Calculated properties

Within PBEsol+D3(BJ), AuIn4 [Ccce] (remark: doubtful: it includes the strain energy of another functional's geometry) is found to have a formation energy of -0.07 eV/atom. Within r2SCAN-L, Ta2NbN3 [P-62c] is found to have a formation energy of -1.30 eV/atom. Within MS0, W3Si4 [I4/mmm] is found to have a formation energy of -0.13 eV/atom. Within r2SCAN, HfPtNiZn [F-43m] is found to have a formation energy of -0.68 eV/atom. CdHg2MgSSe3 [Pm] was studied in PET-OMat-S (machine-learned potential), where its formation energy equals -0.56 eV/atom. Sc6Bi4SeS [C2/m] was studied in BEEF-vdW, where its formation energy equals -0.92 eV/atom. Within r2SCAN, SrMg3S4 [P4/mmm] is found to have a formation energy of -1.74 eV/atom. Ti2MoSi6 [C222] was studied in HSE06 (remark: doubtful: it includes the strain energy of another functional's geometry), where its formation energy equals -0.57 eV/atom. Within LDA, SrCaNb2N2O4 [I4mm] (remark: doubtful: it includes the strain energy of another functional's geometry) is found to have a formation energy of -2.52 eV/atom. Within r2SCAN, ZrHgTe2 [R-3m] is found to have a formation energy of -0.77 eV/atom. Within PBEsol, AgAuSn8 [C222] is found to have a formation energy of -0.07 eV/atom. Sc2Rh3Ge [R-3m] was studied in PBEsol, where its formation energy equals -0.89 eV/atom. Within r2SCAN, Y4AgAl3 [Pmmm] is found to have a formation energy of -0.43 eV/atom. Within SevenNet-0 (machine-learned potential), NbVN2 [Pmc21] is found to have a formation energy of -0.90 eV/atom. RbCdAlBr6 [P312] was studied in r2SCAN, where its formation energy equals -1.47 eV/atom. Re3SnS6Se2 [P3m1] was studied in r2SCAN+D3(BJ)-ATM+SOC (remark: doubtful: it includes the strain energy of another functional's geometry), where its formation energy equals -0.27 eV/atom. ordered CoGa0.5Al0.5 [P4/mmm] was studied in vdW-DF-cx, where its formation energy equals -0.49 eV/atom. Cd3PbSeTe3 [R3m] was studied in vdW-DF2, where its formation energy equals -0.43 eV/atom. Mn5FeAl3 [Fmm2] was studied in PET-OMat-S (machine-learned potential), where its formation energy equals -0.27 eV/atom. HfTiN2O [I4mm] was studied in LDA, where its formation energy equals -2.32 eV/atom. Within RPA@r2SCAN, Ti2V2CN3 [Imm2] is found to have a formation energy of -1.24 eV/atom. cesium niobate (CsNbO3) [P4mm] was studied in PBEsol, where its formation energy equals -2.56 eV/atom. SnGeSi2O8 [Cmm2] was studied in HSE06, where its formation energy equals -2.13 eV/atom. Within MS2, Sr2TeF2 [I4/mmm] (remark: doubtful: it includes the strain energy of another functional's geometry) is found to have a formation energy of -3.11 eV/atom.